Calculated properties

1. VCoSi (Pnma, no. 62), strained +3.38% in shear between [001] and [010]: LDA calculated E_gap 0.00 eV
2. orthorhombic PdSi, +0.8% biaxial strain parallel to (010): GGA-PBE calculated E_gap 0.00 eV [measured: unstrained PdSi (B31, Pnma): band gap 0 eV (a metal, no gap)]
3. IrPtGeSi (P21/m): GGA-PBEsol calculated E_gap 0.00 eV
4. Li6S2HI (C2, no. 5), -1.5% biaxial strain parallel to (001): PBE+D3(BJ) calculated E_gap 3.09 eV
5. GeSiN2 (R3m): PBE+D3(BJ) calculated E_gap 1.72 eV
6. HfWS3Se (P3m1, no. 156): vdW-DF-cx calculated E_gap 0.00 eV
7. ordered In0.75Ga0.25Te (I422, no. 97), at 1 GPa: GGA-PBE calculated E_gap 0.00 eV
8. β-GaSe (P63/mmc, no. 194): GW (G0W0 from PBE) calculated E_gap 1.79 eV [measured: band gap 2.09 eV (hexagonal)]
9. Sn2SbVO6 (Pmm2, no. 25), with the lattice vectors of Sn2SbNbO6: HSE calculated E_gap 0.00 eV
10. In3Al3P4As2 (Cm, no. 8), -0.8% biaxial strain parallel to (010): GGA-PBEsol calculated E_gap 1.40 eV
11. cubic perovskite RbPbCl3 (Pm-3m, no. 221), at 1 GPa: HSE06@PBE calculated E_gap 2.42 eV
12. IrNi3CuAl5 (P4mm, no. 99): revTPSS calculated E_gap 0.00 eV
13. Hg6SSe5 (R3), on the lattice of Cd6SSe5: PBE0 calculated E_gap 0.71 eV
14. MnFeNi6 (P4/mmm), +1.6% uniaxial strain along [001]: WC calculated E_gap 0.00 eV
15. ordered Zr0.5Ti0.5As (P3m1, no. 156), P3m1 atomic arrangement with 32% mixed pairs: GGA-PBEsol calculated E_gap 0.00 eV
16. ordered Mg0.5Hg0.5I2 (P-4m2, no. 115), +0.75% biaxial strain parallel to (001): HSE06@PBE calculated E_gap 2.67 eV